Computed values

We ran B2GP-PLYP-D3(BJ)//ωB97X-D3(BJ) on gaseous IrHF⁺ (triplet, cation of: fluorohydridoiridium) (remark: the singlet is spin-contaminated, so the true gap is probably about twice this) and found that its electronic energy difference (singlet minus triplet) is 0.33 eV.